Computed values

Calculations on Rb2TlCO3F (No. 11) with DFT-r2SCAN (remark: doubtful: the cell and its end members may not have kept one structure) yield a Tl3CO3F–Rb3CO3F mixing energy (P63/m endmembers as reference) of -16.58 meV atom⁻¹.
With DFT-PBEsol, we obtain for ordered GaP0.8Sb0.2 (No. 119) (remark: without LO-TO splitting) a top zone-centre optical mode of 366 cm-1.
With DFT-PBEsol, we obtain for Co3InN (Pm-3m) a magnetic moment per atom of 0.51 μ_B/atom.
Calculations on TaWMoN3 (No. 146) with PET-OMat-S (machine-learned potential) yield a cell volume per atom of 10.5 Å3/atom.
With DFT-HSE06, we obtain for Rb4Au4Se2TeS (Imm2) (at 6 GPa) a calculated band-gap energy of 2.44 eV.
Calculations on Mg2Hf2AsP3 (Pm) (at 6 GPa) with DFT-PBEsol yield a DOS near EF (about ±0.2 eV) of 0.184 states/eV per atom.
Calculations on CoAs2 (P21/c) with HSEsol yield a calculated band-gap energy of 0.26 eV. Experiment gives CoAs2 (P21/c) a band gap of 0.35 eV (thermal gap, approximate).
With WC, we obtain for YNiAl2 (No. 123) a calculated band-gap energy of 0.00 eV.
With r2SCAN+D3(BJ), we obtain for Sb2Se2Te (No. 166) (ε_[0001] = -3%, uniaxial) an energy difference ΔE with respect to the unstrained lattice of 2.733 meV atom⁻¹ and an axial stress under uniaxial loading (tensile positive) of -1.016 GPa.
Calculations on ScAl2N3 (I-4m2) (+2% uniaxial strain along [001]) with SevenNet-0 (machine-learned potential) yield a cell volume per atom of 11.9 Å3/atom.
Calculations on CaCdCu4O6 (No. 25) with DFT-PBEsol yield a calculated density of 5.847 g/cc, a unit-cell edge length a of 4.014 Å, a cell length b of 9.941 Å, a length of lattice vector c of 3.578 Å and an avg. NN distance at the Ca site (6 neighbors) of 2.380 Å.
With DFT-PBEsol, we obtain for MgPbSe2 (P-3m1) a calculated density of 6.586 g/cc, an average distance from each atom to its closest neighbor of 2.841 Å, a unit-cell edge length a of 4.037 Å, a length of lattice vector c of 6.956 Å and an avg. NN distance at the Pb site (6 neighbors) of 3.063 Å.